Computed values

* orthorhombic Zr<sub>4</sub>In<sub>2</sub>AlGa intermetallic [Cmmm, orthorhombic], -1% isotropic strain within the (001) plane: DFT-PBEsol strain energy 2.737 meV per atom, average in-plane stress (σ<sub>xx</sub> + σ<sub>yy</sub>)/2 (tensile > 0) -2.083 GPa
* WSe2 [P-6m2], +1.5% biaxial strain in the (0001) plane: r2SCAN+rVV10 strain energy 6.723 meV per atom, average in-plane stress (σ<sub>xx</sub> + σ<sub>yy</sub>)/2 (tensile > 0) 3.336 GPa
* triclinic C<sub>14</sub>H<sub>12</sub>Cl<sub>6</sub>Si<sub>2</sub> [P-1, triclinic], +0.5% isotropic strain within the (001) plane: rVV10 strain energy -0.142 meV per atom, average in-plane stress (σ<sub>xx</sub> + σ<sub>yy</sub>)/2 (tensile > 0) 0.072 GPa
* orthorhombic Th<sub>4</sub>N<sub>2</sub>Bi<sub>2</sub>SO [C222, orthorhombic], under biaxial strain of +1.5% in the (100) plane, other dimensions fixed: DFT-PBEsol strain energy 5.865 meV per atom, average in-plane stress (σ<sub>xx</sub> + σ<sub>yy</sub>)/2 (tensile > 0) 2.807 GPa
* trigonal Nb<sub>2</sub>CN [P-3m1, trigonal], -0.75% isotropic strain within the (10-10) plane: PET-OMat-S (machine-learned potential) strain energy 2.405 meV per atom, average in-plane stress (σ<sub>xx</sub> + σ<sub>yy</sub>)/2 (tensile > 0) -4.556 GPa
* tetragonal MgHfPtZn intermetallic [P4<sub>2</sub>/mmc, tetragonal], under biaxial strain of +3.6% in the (001) plane, other dimensions fixed: PET-OMAD-S (machine-learned potential) strain energy 33.64 meV per atom, average in-plane stress (σ<sub>xx</sub> + σ<sub>yy</sub>)/2 (tensile > 0) 8.300 GPa
* 87R-silicon carbide, +0.8% isotropic strain within the (0001) plane: PET-OMAD-S+D3(BJ) (machine-learned potential) strain energy 2.376 meV per atom, average in-plane stress (σ<sub>xx</sub> + σ<sub>yy</sub>)/2 (tensile > 0) 4.584 GPa
* monoclinic Ta<sub>4</sub>SeS<sub>11</sub> [Pm, monoclinic], -1% isotropic strain within the (010) plane: r2SCAN+D3(BJ) strain energy 1.759 meV per atom, average in-plane stress (σ<sub>xx</sub> + σ<sub>yy</sub>)/2 (tensile > 0) -1.441 GPa
* cubic tantalum vanadium carbide (Ta<sub>3</sub>VC<sub>4</sub>) [Pm-3m, cubic], uniaxial ε_[001] = +1.6%, ε<sub>⊥</sub> = 0: PET-OMat-S (machine-learned potential) strain energy 5.022 meV per atom, σ (uniaxial, tension positive) 9.079 GPa
* trigonal barium strontium titanium oxide (BaSr<sub>2</sub>Ti<sub>3</sub>O<sub>9</sub>) [P-3m1, trigonal], under biaxial strain of +2.4% in the (0001) plane, other dimensions fixed: rigid-ion Morse (force field) strain energy 17.50 meV per atom, average in-plane stress (σ<sub>xx</sub> + σ<sub>yy</sub>)/2 (tensile > 0) 8.892 GPa
* tetragonal MgSc<sub>2</sub>GeN<sub>4</sub> [I-42m, tetragonal], under uniaxial strain of -0.5% in the [100] direction: DFT-r2SCAN strain energy 0.106 meV per atom, σ (uniaxial, tension positive) -0.426 GPa
* MoIr3 [P63/mmc], -1% biaxial strain in the (0001) plane: MACE-MPA-0 (machine-learned potential) strain energy 7.648 meV per atom, average in-plane stress (σ<sub>xx</sub> + σ<sub>yy</sub>)/2 (tensile > 0) -8.673 GPa
* Rb3Cs3Cd6AsP5 [P31m], -0.75% uniaxial strain along [1-100]: DFT-r2SCAN strain energy 0.479 meV per atom, σ (uniaxial, tension positive) -0.560 GPa
* tetragonal Sb<sub>3</sub>S<sub>3</sub>O<sub>2</sub> [I4/mmm, tetragonal], -4.5% isotropic strain within the (001) plane: rev-vdW-DF2 (remark: doubtful: two programs disagree under rev-vdW-DF2) strain energy 54.31 meV per atom
* Sr3Mg2Ag2Bi4 [P-3m1], -1.2% biaxial strain in the (0001) plane: DFT-PBEsol strain energy 3.055 meV per atom, average in-plane stress (σ<sub>xx</sub> + σ<sub>yy</sub>)/2 (tensile > 0) -1.351 GPa
* full-Heusler TiRu<sub>2</sub>Si, under uniaxial strain of -0.5% in the [110] direction: DFT-r2SCAN strain energy 0.425 meV per atom, σ (uniaxial, tension positive) -1.810 GPa